DFT results

* YFe₂S₃ (No. 164): GGA-PBEsol (remark: not the ground state) formation energy -0.8 eV per atom
* LaYPd2 (Fm-3m): MS-B86bl (remark: doubtful: it includes the strain energy of another functional's geometry) formation energy -0.8 eV per atom
* Ag₄Zn₂SnGeS₈ (No. 1): r2SCAN+SOC formation energy -0.5 eV per atom
* Rb₂CsKAg₄Te₄ (No. 12): GGA-PBEsol formation energy -0.6 eV per atom
* Ga3Al2Bi4Sb (P1): r2SCAN meta-GGA formation energy -0.1 eV per atom
* AlTi (Cmme): HSE06 hybrid DFT (remark: doubtful: it includes the strain energy of another functional's geometry) formation energy -0.2 eV per atom; vs experiment: AlTi (P4/mmm): formation enthalpy = -75 kJ/mol
* Hg2SnGeP4 (I-4): r2SCAN+rVV10 formation energy 0.0 eV per atom
* ScHfN (P-6m2): r2SCAN meta-GGA formation energy -1.4 eV per atom
* Cu₄Zn₂SiGeS₈ (No. 6): r2SCAN+rVV10 formation energy -0.7 eV per atom
* Mg₅OSe₄ (No. 119): DFT-LDA formation energy -1.4 eV per atom
* SrMgIn₂ (No. 225): r2SCAN meta-GGA formation energy -0.4 eV per atom
* Cs₂Rb₂TeHI (No. 44): r2SCAN+D3(BJ) (remark: doubtful: it includes the strain energy of another functional's geometry) formation energy -1.2 eV per atom
* Mg₂GeO₄ (No. 74): vdW-DF-cx (remark: doubtful: it includes the strain energy of another functional's geometry) formation energy -2.4 eV per atom
* BaRu₂Sb₂ (No. 139): MS-PBEl formation energy -0.5 eV per atom
* Rb₂RuClBr₅ (No. 107): HSE06 hybrid DFT formation energy -1.2 eV per atom
* ullmannite-type IrBiS: PET-MAD-S 1.6 (machine-learned potential) formation energy -0.4 eV per atom